First-principles data

Crystal, Space group, Case, Method, Remark, Result
In2GaAlP4, Pmm2, -, GFN1-xTB (tight binding), -, average volume per atom 23.9 A^3/atom
Pd2B, Pnnm, -, r²SCAN-L, -, "near-Fermi-level density of states (DOS, window half-width ≈ 0.2 eV) 0.281 states/eV per atom"
InMnGaF6, P312, (0001) in-plane biaxial strain of +3%, PBEsol0, without LO-TO splitting, highest optical phonon frequency at Γ 513 cm^-1
Ba2NiSbO6, Fm-3m, -, r²SCAN, -, unit-cell edge length a 8.022 Å; density ρ 7.092 g/cm^3; mean nearest-neighbor separation 2.166 Å
CsNaCrCl6, P312, at the lattice parameters of CsNaMoCl6, r²SCAN, without LO-TO splitting, highest optical phonon frequency at Γ 328 cm^-1
Mg2BN2Br, C2/c, under 2 GPa pressure, GGA-PBEsol, without LO-TO splitting, highest optical phonon frequency at Γ 1753 cm^-1
Mg2CuInS4, I-42m, -, GGA-PBEsol, -, arithmetic mean of the Voigt and Reuss shear moduli 21.19 GPa; Young's modulus E in the Hill approximation 57.43 GPa; C11 81.71 GPa; C12 59.46 GPa; C13 57.40 GPa; C33 82.79 GPa
Cd2Zn3SSe4, R3m, -4.5% biaxial strain in the (11-20) plane, GGA-PBEsol, -, average volume per atom 22.8 A^3/atom
Zr3PtNi2Zn3, P-62m, -, GGA-PBEsol, -, enthalpy of formation -0.56 eV/atom
Hf2MoPd, Fm-3m, -, GGA-PBEsol, -, average volume per atom 17.4 A^3/atom
B8P3As4Sb, Pm, -, r²SCAN, -, average volume per atom 13.4 A^3/atom
Sc2RhZn3, R-3m, -, DFT-LDA, -, "near-Fermi-level density of states (DOS, window half-width ≈ 0.2 eV) 0.820 states/eV per atom"
Sr2RuAlO6, Fm-3m, (001) in-plane biaxial strain of +1.5%, HSE, not the ground state, net spin moment 0.30 Bohr magnetons per atom
B7P2As3Sb2, R3m, -, GGA-PBEsol, -, enthalpy of formation 0.06 eV/atom
La2AuAg3, Pmm2, -, r²SCAN, -, maximum first-shell bond length around lanthanum 3.715 Å
YScSe2, P4/mmm, -, r²SCAN+rVV10, -, average volume per atom 22.1 A^3/atom
SrScAu2Ga2, P-3m1, -, BEEF-vdW, -, "near-Fermi-level density of states (DOS, window half-width ≈ 0.2 eV) 0.498 states/eV per atom"
In2SiSTe2, P3m1, -, SevenNet-0 (machine-learned potential), without LO-TO splitting, highest optical phonon frequency at Γ 222 cm^-1
Sn2Ge3S2Se3, R3m, under uniaxial strain of -1.5% in the [0001] direction, GGA-PBEsol, doubtful: it relaxed to a cell whose proportions differ from the given one's by over 8%, lowest zone-centre optic mode frequency (negative when imaginary) -38.57 cm^-1
B5N3PAs, Imm2, -, GGA-PBEsol, -, average volume per atom 8.3 A^3/atom
GeSi2, I41/amd, +1.6% biaxial strain in the (001) plane, HSE, -, calculated smallest valence-to-conduction band gap at the same k-point 0.811 eV
PdPtAgGa, I4/mmm, (001) in-plane biaxial strain of +1%, r²SCAN, without LO-TO splitting, highest optical phonon frequency at Γ 220 cm^-1
GaAl3P3Sb, Cm, -, r²SCAN, -, electron effective mass m* 0.19 m₀
AgLaZnIn2, I4mm, -, SevenNet-0 (machine-learned potential), -, bulk modulus 58 GPa
Ba4AsSe2Br, P2/m, -, GLLB-SC, -, calculated smallest valence-to-conduction band gap at the same k-point 1.909 eV
CsMgAuS2, Cmme, -, GGA-PBEsol, doubtful, hole effective mass (harmonic mean over directions) 0.437 m₀
Al3PAs2, P3m1, (0001) in-plane biaxial strain of +2.4%, HSE, -, calculated band gap 2.03 eV
NaPt2S3, R-3m, -, GGA-PBEsol, -, Θ_D (elastic) 190.7 K
Zr6CO2, P-31m, -, r²SCAN, -, density ρ 6.714 g/cm^3; mean nearest-neighbor separation 2.291 Å; unit-cell edge length a 5.683 Å; cell parameter along the c axis 5.229 Å; avg. NN distance at the Zr site (3 neighbors) 2.302 Å
K3CuAg2C6, C2/m, -, PET-MAD-S 1.6+D3(BJ) (machine-learned potential), -, bulk modulus 34 GPa
Hf4Al3, P6/mmm, -, GGA-PBEsol, doubtful: two programs disagree under PBEsol, phonon-limited electrical resistivity ρ_c at 300 K 14.13 μΩ·cm; electron-phonon coupling constant λ 0.238
TiSnO4, I-4m2, (001) in-plane biaxial strain of +4.5%, M08-HX, -, calculated smallest valence-to-conduction band gap at the same k-point 7.470 eV